rhombohedral manganese cobalt gallium germanide (Mn2Co4GaGe) in No. 166 | DFT (r2SCAN) | C11: 377 GPa | C12: 131 GPa | C13: 101 GPa | C33: 408 GPa | C44: 93.3 GPa | C14: -41.6 GPa
monoclinic Sc3Te2S2 in No. 12 | DFT (r2SCAN) | C44: 25.9 GPa | C55: 47.1 GPa | C66: 34.3 GPa | C15: -11.9 GPa | C25: -6.6 GPa | C35: 20.1 GPa
monoclinic BiLa6As2Se3 in No. 12 | r2SCAN+rVV10 | C44: 71.7 GPa | C55: 31.4 GPa | C66: 27.3 GPa | C15: 20.8 GPa | C25: -10.4 GPa | C35: -7.7 GPa
tetragonal Sr-Ca-Zn compound Sr4Ca3Zn in No. 123 | DFT (r2SCAN) | C11: 30.8 GPa | C12: 5.7 GPa | C13: 13.2 GPa | C33: 21.0 GPa | C44: 12.2 GPa | C66: 5.7 GPa